DFT-PBEsol predicts that the tin oxide Sn6O (space group #163) has a V/N of 23.1 A^3/atom. DFT-PBE predicts that the magnesium iron copper antimonide Mg2FeCuSb2 (space group #62) has a V/N of 19.6 A^3/atom. DFT-PBEsol gives In3PAsSb (space group #8) a V/N of 29.0 A^3/atom. DFT-r2SCAN gives Ge5SiN8 (space group #166) ([1-100] axis strained uniaxially by -1.2%) a unit-cell edge length a of 5.714 Å, a lattice parameter c of 14.11 Å, a crystallographic density D_x of 6.239 g/cc, a mean nearest-neighbor separation of 1.900 Å, a minimum first-shell distance around Ge of 1.869 Å and a maximum distance from Ge to its first-shell neighbors of 1.991 Å.